[DFT (PBEsol)] β-Si₃N₄, neutral interstitial oxygen atom, supercell of 28 atoms, under silicon-rich conditions: ΔEf = 1.4 eV
[DFT (PBEsol)] TiTaC2 [R-3m], (11-20) surface, 7.7 Å film: density of states N(E) averaged over approximately EF ± 0.2 eV = 0.362 states/eV per atom